ScWFe (Imma, #74) by DFT-PBEsol → lattice constant a 5.174 Å, lattice constant b 5.204 Å, density 10.12 g/cm³, mean distance to the nearest neighbour 2.638 Å
Sn7Ge5C2 (Cm) by N12 (remark: doubtful: it includes the strain energy of another functional's geometry) → formation energy 0.40 eV/atom
TaNi2 (Fd-3m) by WC (remark: doubtful: it includes the strain energy of another functional's geometry) → formation energy -0.26 eV/atom
In9GaPb2 (P4/mmm), +1.5% biaxial strain in the (010) plane by BEEF-vdW → volume 29.6 Å³/atom
KNCO (R3m, #160) by vdW-DF-cx → volume 19.6 Å³/atom
bismuth monotelluride (Fm3̄m, #225) by DFT-PBEsol → density of states within about 0.2 eV of the Fermi level 0.730 states/eV per atom, mean Fermi velocity 12.69 10⁵ m/s
Ga₂AlPAs₂ (P3m1, #156) by DFT-PBEsol → theoretical band gap 1.03 eV
In₂HfBr₂I₄ (C2/m, #12), -1.5% equibiaxial strain in (100) by DFT-PBEsol → theoretical smallest direct gap 1.880 eV